crystal & space group & case & theory & remark & result \\
\hline
cubic Hf1 N1 & Fm$\bar{3}$m, No. 225 & - & PBEsol on rescaled r²SCAN geometries & not checked against measurements & area-normalised bulk conductance in the ballistic limit ([001] direction, 300 K) 1.08 ×10¹⁵ S/m² \\
trigonal Al3 Ni2 & P$\bar{3}$m1, No. 164 & - & RPBE on rescaled r²SCAN geometries & not checked against measurements & area-normalised bulk conductance in the ballistic limit ([1$\bar{2}$10] direction, 300 K) 0.576 ×10¹⁵ S/m² \\
Al3Ir & P63/mmc & - & PBEsol + non-self-consistent spin-orbit coupling on rescaled r²SCAN geometries & not checked against measurements & area-normalised bulk conductance in the ballistic limit ([1$\bar{1}$00] direction, 300 K) 0.261 ×10¹⁵ S/m² \\
tetragonal Al3 Hf1 & I4/mmm, No. 139 & D0_22 structure & PBEsol on rescaled r²SCAN geometries & not checked against measurements & area-normalised bulk conductance in the ballistic limit ([010] direction, 300 K) 0.521 ×10¹⁵ S/m² \\
trigonal Al3 Pd2 & P$\bar{3}$m1, No. 164 & - & PBEsol on rescaled r²SCAN geometries & not checked against measurements & area-normalised bulk conductance in the ballistic limit ([1$\bar{1}$00] direction, 300 K) 0.570 ×10¹⁵ S/m² \\
orthorhombic Si2 Zr1 & Cmcm, No. 63 & - & PBEsol on rescaled r²SCAN geometries & not checked against measurements & area-normalised bulk conductance in the ballistic limit ([001] direction, 300 K) 0.377 ×10¹⁵ S/m² \\
cubic Os1 Si1 & Pm$\bar{3}$m, No. 221 & - & PBEsol on rescaled r²SCAN geometries & not checked against measurements & area-normalised bulk conductance in the ballistic limit ([110] direction, 300 K) 0.470 ×10¹⁵ S/m² \\
cubic Al1 Os1 & Pm$\bar{3}$m, No. 221 & - & RPBE on rescaled r²SCAN geometries & not checked against measurements & area-normalised bulk conductance in the ballistic limit ([010] direction, 300 K) 1.23 ×10¹⁵ S/m² \\